Calculated properties

| Formula | Space group | Theory | Result |
|---|---|---|---|
| FrCu2Cl6 | C2/m | r²SCAN+rVV10 | sizes of spin moments (with spin-orbit coupling, Cu) 0.29 μB |
| Rb2PbNiBr6 | Fm-3m | r²SCAN+U+rVV10 | distance to the next valence band of its spin 0.41 eV |
| CrTa3S6 | P6322 | r²SCAN | field gradient Vzz (Cr) -2.07 ×10²¹ V/m²; field gradient's asymmetry (Cr) 0.00; quadrupole coupling size (Cr) 7.51 MHz; highest NQR line (Cr) 3.76 MHz; field gradient Vzz (S) 3.70 ×10²¹ V/m²; field gradient's asymmetry (S) 0.14 |
| MoCo3Ga2 | P4/mmm | r²SCAN | electrons per atom (filled shells, Ga 4p) 2.5; band centre from the Fermi level (filled shells, Ga 4p) -4.71 eV |
| SrEuAu2Sb2 | P-3m1 | r²SCAN+rVV10 | theoretical band gap with spin-orbit coupling 0.00 eV |
| HfTi2Ge | Cmcm | r²SCAN | nearest neighbours (Ti–Ti) 2.70 Å; nearest neighbours (Ti–Ge) 2.74 Å; nearest neighbours (Hf–Ge) 2.77 Å |
| Zr2BBr2 | R-3m | r²SCAN+rVV10 | formation energy -1.35 eV/atom |
| BiFe(AsO4)2 | I-4m2 | r²SCAN+U | electron effective mass 23.00 m_e |